PET-OMAD-S (machine-learned potential) run on ordered InP0.5Sb0.5 (No. 11) finished: energy of formation = 0.1 eV per atom
PET-OMat-S (machine-learned potential) run on Sc8BiSbTe6 (No. 42) finished: energy of formation = -1.1 eV per atom
r2SCAN+SOC run on ScBiS2 (No. 15) (remark: doubtful: it includes the strain energy of another functional's geometry) finished: energy of formation = -1.4 eV per atom
r2SCAN+rVV10 run on TaTiCoRu5 (Pm) (remark: doubtful: it includes the strain energy of another functional's geometry) finished: energy of formation = -0.1 eV per atom
r2SCAN+SOC run on Ag2SnSeTe2 (No. 36) (remark: doubtful: it includes the strain energy of another functional's geometry) finished: energy of formation = -0.2 eV per atom
SevenNet-l3i5 (machine-learned potential) run on Ti3TaC2N2 (No. 166) finished: energy of formation = -1.3 eV per atom
LDA run on Tl2ZrBr6 (No. 148) (remark: doubtful: it includes the strain energy of another functional's geometry) finished: energy of formation = -1.4 eV per atom
optB86b-vdW run on TiCoSi4 (No. 166) (remark: doubtful: it includes the strain energy of another functional's geometry) finished: energy of formation = -0.4 eV per atom
r2SCAN+SOC run on ordered Sc2SiTe0.75Se0.25 (No. 166) (remark: doubtful: it includes the strain energy of another functional's geometry) finished: energy of formation = -1.1 eV per atom
WC run on PtCd2Ag2 (Cm) (remark: doubtful: it includes the strain energy of another functional's geometry) finished: energy of formation = -0.1 eV per atom
PET-OMat-S (machine-learned potential) run on Co7Pd2Ni5 (No. 156) finished: energy of formation = 0.1 eV per atom
PET-MAD-S 1.6 (machine-learned potential) run on Pd6AuSn (No. 187) finished: energy of formation = -0.3 eV per atom
r2SCAN run on SrRhCoAs2 (No. 119) (remark: doubtful: it includes the strain energy of another functional's geometry) finished: energy of formation = -0.7 eV per atom
HSE06 run on VW2 (No. 139) (remark: doubtful: it includes the strain energy of another functional's geometry) finished: energy of formation = -0.1 eV per atom
r2SCAN+SOC run on ordered Sc4Al0.5In0.5SeS2 (No. 12) (remark: doubtful: it includes the strain energy of another functional's geometry) finished: energy of formation = -1.6 eV per atom
rVV10 run on Sn2HfSiO6 (No. 146) finished: energy of formation = -2.4 eV per atom